DFT results

[r2SCAN+D3(BJ)] Bi4TeSe5 in Cm, no. 8: mean bond length at the Te site for 3-fold coordination = 3.017 Å, mean bond length at the Se site for 3-fold coordination = 2.948 Å
[PET-OMat-S+D3(BJ) (machine-learned potential)] Ag3Ga2AlSeS5 in P1: formation energy per atom = -0.62 eV atom⁻¹
[rVV10] WNbV2Te8 in Pmm2, no. 25: density of electronic states g(E) within roughly 0.4 eV on either side of the Fermi level = 0.547 states/eV per atom, electron spin polarization in an energy window around EF = -5.80 %, maximum spin magnetic moment on a single atom = 1.032 μB
[DFT-r2SCAN] MoCs2Br6 in Fm-3m, no. 225, neutral V_Cs, 36-atom cell, from the pure elements: ΔEf = 4.46 eV
[DFT-r2SCAN] CdCo2Si in Cmmm, no. 65: incompressibility = 174 GPa
[DFT-r2SCAN] Ga2Pt9Fe in P4/mmm, no. 123, In_Ga, 1 in 8 (remark: not the ground state): density of electronic states g(E) within roughly 0.4 eV on either side of the Fermi level = 0.599 states/eV per atom, electron spin polarization in an energy window around EF = 5.10 %, net spin magnetization integrated over the cell = 20.68 μB, maximum spin magnetic moment on a single atom = 3.656 μB
[PBEsol+DMFT] In2Co in Fddd, no. 70: calculated band gap Eg = 0.00 eV
[PBEsol+U] CaCuAs in P-6m2, neutral O interstitial, 24-atom cell: density of electronic states g(E) within roughly 0.4 eV on either side of the Fermi level = 0.240 states/eV per atom
[DFT-PBEsol] CdKRbO2 in I4mm, no. 107, (110) facet, 8.5 Å film: E_vac − E_VBM = 4.03 eV
[DFT-r2SCAN] orthorhombic CaGe2O5: formation energy per atom = -2.29 eV atom⁻¹
[DFT-r2SCAN] Nb3Ti in Fm-3m, no. 225, (110) facet, 13.8 Å film: work function φ = 4.54 eV
[MACE-MPA-0 (machine-learned potential)] Zr3Sc2N4 in P-3m1, no. 164, Ti_Sc, 1 in 8: energy of substitution = 0.67 eV
[DFT-HSE06] Sb3AsS6, Te_S (site 4 of 6) in a sheet, 1 in 18 (remark: doubtful: the cell isn't fully relaxed): energy of substitution = 0.16 eV
[DFT-r2SCAN] Al4SrBaGe4 in Cmmm, no. 65 (remark: doubtful: it relaxed to a cell whose proportions differ from the given one's by over 8%): average volume per atom = 23.1 Å³ per atom
[HISS+SOC] Ni3W in I4/mmm, no. 139, (100) facet, 3.5 Å film: work function φ = 5.10 eV
[optPBE-vdW] D03 GaFe3, As_Fe (next to 4 Fe and 4 Ga), 1 in 24 (remark: doubtful): net spin magnetization integrated over the cell = 48.83 μB
[vdW-DF2] VAlO3 in P21/m, (100) surface, 19.6 Å film (remark: not the ground state; doubtful: it includes the strain energy of another functional's geometry): surface formation energy = 1.49 J m-2
[DFT-r2SCAN] Ta2W3 in Fmmm: average volume per atom = 16.6 Å³ per atom
[DFT-r2SCAN] SrCaMoAgO6 in Cm: density of electronic states g(E) within roughly 0.4 eV on either side of the Fermi level = 0.227 states/eV per atom
[DFT-r2SCAN] Tl2CaBr4 in C2/m, no. 12, (001) facet, 15.8 Å film: electron affinity (EA) = 2.48 eV
[HISS] rhodium tribromide in C2/m, no. 12, nanosheet, 4 layers: E_vac − E_VBM = 7.67 eV
[DFT (LDA)] Au4InGa2 in R-3m, (10-11) surface, 3.6 Å film: density of electronic states g(E) within roughly 0.2 eV on either side of the Fermi level = 0.312 states/eV per atom
[PET-MAD-S 1.6 (machine-learned potential)] AgRb2Cl7 in C2/m, no. 12: average volume per atom = 30.7 Å³ per atom
[rMS-RPBEl] ZnHg2S3 in Cmc21, no. 36, (100) facet, 12.1 Å film: electron affinity (EA) = 4.37 eV